Simulation summary

We ran BLYP on Ti₂CoCu (space group P4/mmm, no. 123) (+4.5% shear strain between [100] and [001]) and found that its calculated band gap is 0.0 eV.

When ordered Ga₀.₅Al₀.₅As (space group Pm, no. 6) is calculated with SevenNet-l3i5+D3(BJ) (machine-learned potential), the volume is 23 Å³/atom.

When BaCaMn₂O₆ (space group P4/mmm, no. 123) is calculated with WC (remark: not the ground state; doubtful: it includes the strain energy of another functional's geometry), the formation energy is -2.4 eV/atom.

When YCo₄Ni (space group P-6m2, no. 187) is calculated with MACE-MPA-0 (machine-learned potential), the volume is 14 Å³/atom.

We ran HSEsol on cubic CsPbBr3 (space group Pm-3m) (+0.75% shear strain between [001] and [110]) and found that its calculated smallest direct gap is 2.362 eV.

Experimentally, MgAg (Pm-3m) has a bulk modulus of 66.2 GPa (beta', single crystal, 250 K, from single-crystal elastic constants). When beta′-MgAg is calculated with DFT (r2SCAN), the bulk modulus is 72 GPa.

We ran PET-OMat-S (machine-learned potential) on LaYH₆O₆ (space group P-6, no. 174) (-2.4% biaxial strain in the (0001) plane) and found that its volume is 9 Å³/atom.

We ran PET-OMat-S (machine-learned potential) on LaNi₂SnPb (space group I4mm, no. 107) and found that its volume is 22 Å³/atom.